crystal & method & remark & result \\
\hline
Co2FeAl(110) on a SrTiO3(110) substrate & r²SCAN+rVV10 with HSE06 band edges & this method failed a lab check: a barrier's change between two metals on one substrate & electron Schottky barrier 0.20 eV; hole Schottky barrier 3.14 eV \\
Sc0.6Al0.4O0.91N0.39/4H-SiC interface & r²SCAN with hybrid band edges & a learned potential made the glass; this method failed a lab check: barrier for electrons & conduction band discontinuity (insulator relative to the semiconductor) 0.536 eV \\
ScGe2(010) on a GaSe(0001) (P63/mmc) substrate & r²SCAN+rVV10 with HSE06 band edges & this method failed a lab check: a barrier's change between two metals on one substrate & electron Schottky barrier 0.23 eV; hole Schottky barrier 1.57 eV \\
CrB(010) on a MgGeO3(110) substrate & r²SCAN+rVV10 with HSE06 band edges & this method failed a lab check: a barrier's change between two metals on one substrate & electron Schottky barrier 0.62 eV; hole Schottky barrier 3.97 eV \\
Ni(111)/LiF(001) interface & r²SCAN+rVV10 with HSE06 band edges & - & electron Schottky barrier 6.44 eV \\
MgAg/β-Ga2O3(001) metal-semiconductor junction & r²SCAN with HSE06 band edges & this method failed its lab check & electron Schottky barrier 0.00 eV; hole Schottky barrier 4.19 eV \\
ZrZn2/AlGaN2(10-10) metal-semiconductor junction & r²SCAN with HSE06 band edges & this method failed its lab check & electron Schottky barrier 1.23 eV; hole Schottky barrier 2.95 eV \\
Zn(0001) on Na2O(110) (antifluorite structure) & r²SCAN+rVV10 with HSE06 band edges & - & electron Schottky barrier 0.52 eV \\